Computed values

Q: What does ωB97M-V//ωB97X-D3(BJ) give for gaseous WSCl (name: chlorosulfidotungsten) (remark: a ground state's spin is unsure)?
A: The W 6s share of the extra electron's orbital in the relaxed anion is 56 %, the W 5d share of the extra electron's orbital in the relaxed anion is 42 % and the root-mean-square radius of the extra electron's orbital in the relaxed anion is 1.8 Å.

Task: estimate the ωB97M-V//ωB97X-D3(BJ) result for gaseous WO(OH) (name: hydroxooxotungsten) (remark: a ground state's spin is unsure).
Answer: W 6s share of the extra electron's orbital in the relaxed anion 69 %, W 5d share of the extra electron's orbital in the relaxed anion 23 %, share of the extra electron's orbital in the relaxed anion that lies outside the free atoms' occupied shells 5 % and root-mean-square radius of the extra electron's orbital in the relaxed anion 2.1 Å

Q: What does ωB97M-V//ωB97X-D3(BJ) give for gaseous WF (name: tungsten monofluoride)?
A: The W 6s share of the extra electron's orbital in the relaxed anion is 84 %, the W 5d share of the extra electron's orbital in the relaxed anion is 4 %, the share of the extra electron's orbital in the relaxed anion that lies outside the free atoms' occupied shells is 10 % and the root-mean-square radius of the extra electron's orbital in the relaxed anion is 2.3 Å.